Simulation summary

Crystal	Symmetry	System	Method	Remark	Result
amorphous SiO2 on amorphous InGaZnO4 (model 2)	-	O vacancy with added 2 F (charge 0; 2.0 Å into the amorphous InGaZnO4 from the interface; nearest its centre are F at 1.0 Å, F at 1.6 Å and In at 1.9 Å) in a stack	PBEsol on HSE06 geometries	atoms' shifts narrowly missed their lab check; one small model of the interface	defect-induced initial-state ΔEB(In 3d) for one atom at a distance of 1.9 Å from the defect center 0.15 eV; defect-induced initial-state ΔEB(Zn 2p) for one atom at a distance of 2.3 Å from the defect center -0.07 eV; defect-induced initial-state ΔEB(In 3d) for one atom at a distance of 2.5 Å from the defect center 0.38 eV; defect-induced initial-state ΔEB(O 1s) for one atom at a distance of 2.6 Å from the defect center 0.27 eV; defect-induced initial-state ΔEB(O 1s) for one atom at a distance of 2.7 Å from the defect center 0.00 eV; defect-induced initial-state ΔEB(O 1s) for one atom at a distance of 2.8 Å from the defect center 0.22 eV
TaAs	I41md	free-standing 1.64 nm diameter [100] nanowire, 42 atoms per repeat, as Ta21As21	RPBE on rescaled r2SCAN geometries	not checked against measurements; partly reconstructed from the ideal cut	excess energy with respect to bulk at 0 K 0.464 eV per atom; energy relative to bulk, normalised to the nominal surface area (T = 0 K) 1.72 J/m²
amorphous HfO2 with 6.7 OH per nm²	-	C atom (bonded to 2 H, O and C) of intact adsorbed EtOH, coverage 0.84 per nm²	PBEsol ΔSCF on r2SCAN+rVV10 geometries	its lab check passed, but had no case like this; one small patch, and a learned potential made the glass	C 1s BE (vs. E_vac of the adsorbate-free surface, one-point calibration to experiment) 291.29 eV
clean Si(111)-2×2 with adatoms	-	band of the symmetric Si-H stretch of SiH3 bonded to Si (one mode per cell) at the reacting site after the step SiH4(g) → SiH3* + H* (at an adatom and the nearest rest atom (bare Si and bare Si)), 1.5 nm² cell	rev-vdW-DF2	not checked against measurements; the product may have lower forms	IR intensity per cell with the field normal to the surface 18 km/mol